First-principles data

crystal  symmetry  theory  result
In5 Mg1 Pt3 Te1  #42  DFT-PBEsol  formation energy -0.44 eV/atom
CaRe9Ru50  P-62m  DFT-PBEsol  volume 13.6 Å³ per atom